First-principles data

We ran r²SCAN on Ir4Si5 (110) in P21/m, No. 11 (top layer Si, then Si and 3 Si) and found that its isotropic surface stress f (tensile positive) is 0.1 N/m.
We ran r²SCAN on the (110) surface of kappa-Co3AlC in Pm-3m (ending in half a plane of Co over CoAlC) and found that its isotropic surface stress f (tensile positive) is 3.2 N/m.